DFT results

When oxygen vacancy with 2 incorporated hydrogen atoms near the interface of amorphous SiO2 on amorphous InGaZnO4 (0.3 Å into the amorphous SiO2 from interface 1) is calculated with TASK (remark: one site in one model; one charge is only metastable; the same calculation in HSE06 missed its lab check), the +2/+1 trap level above the valence band edge of amorphous InGaZnO4 is 5.03 eV, the +2/0 trap level above the valence band edge of amorphous InGaZnO4 is 2.49 eV and the +1/0 trap level above the valence band edge of amorphous InGaZnO4 is -0.05 eV.
When Si_{O} in ZnInGaO4 (#160) (on the 3a site with 1 Zn + 3 In neighbours at a mean 2.13 Å) is calculated with DD-RSH-CAM (remark: a lower state may be missing; an unsure finite-size correction; the host's gap may be too wide), the (4+/6+) defect level above the top of the valence band is 2.25 eV and the (4+/6+) defect level below the bottom of the conduction band is 2.22 eV.